According to PBEsol, a (1 0 0)-oriented surface of CuRuSr2O6 (I4/m) (thickness t = 10.5 Å) has a net magnetic moment μ of 0.15 Bohr magnetons per atom.

At the HSE03 level, a sheet of MgMoF6 (C2/m) (1 layer) shows a net magnetic moment μ of 0.25 Bohr magnetons per atom.

At the r2SCAN level, a (1 0 0)-oriented surface of PdCoCaGe2 (I-4m2) (thickness t = 6.1 Å) (remark: doubtful) shows a net magnetic moment μ of 0.19 Bohr magnetons per atom.

At the r2SCAN level, a (10-11)-oriented surface of AlGaFe3 (R-3m) (thickness t = 16.7 Å) shows a net magnetic moment μ of 1.34 Bohr magnetons per atom.

According to HISS, Bi2RuNaO6 (P21/c) (remark: not the ground state) has a net magnetic moment μ of 0.30 Bohr magnetons per atom.

According to r2SCAN, a (1 1 0)-oriented surface of Al4Ru5Cr (P4/mmm) (thickness t = 8.4 Å) has a net magnetic moment μ of 0.22 Bohr magnetons per atom.

At the PBEsol level, NiIrO4 (P2/c) shows a net magnetic moment μ of 0.06 Bohr magnetons per atom.

At the r2SCAN level, a (11-20)-oriented surface of RhSrF6 (R-3m) (thickness t = 7.2 Å) shows a net magnetic moment μ of 0.12 Bohr magnetons per atom.

According to PBEsol, the (010) surface of Fe2PtNi4 (Cm) (6.4 Å film) has a net magnetic moment μ of 1.27 Bohr magnetons per atom.

At the HSE06 level, MnTiS4 (C2/m) shows a net magnetic moment μ of 0.50 Bohr magnetons per atom.

According to HISS, a (1 0 1)-oriented surface of CoCaSb2 (P4/nmm) (thickness t = 7.8 Å) has a net magnetic moment μ of 0.56 Bohr magnetons per atom.

At the r2SCAN level, Cu5Ni4 (I4/mmm) shows a net magnetic moment μ of 0.19 Bohr magnetons per atom.